Simulation summary

With LAK with a full core hole on r2SCAN geometries, we obtain for an O atom (neighbours Ga at 1.89 Å (which has 5 O), Zn at 1.91 Å (4 O), In at 2.02 Å (5 O)) in InGaZnO4 with an amorphous structure (defect-free, quenched sample 7, 1 eV broadening, energy scale calibrated to ZnO's measured peak) (remark: such values missed their lab check; a learned potential made the glass) an E_onset (O K-edge, σ = 0.25 Mb) of 531.48 eV, an intensity-weighted mean energy of the O K-edge absorption (528–548 eV) of 538.88 eV, an O K-edge NEXAFS peak position (1st of 3) of 534.2 eV, an O K-edge photoabsorption peak location (no. 2 of 3) of 537.3 eV and a photon energy at the 3rd of 3 O K-edge absorption maxima of 539.3 eV.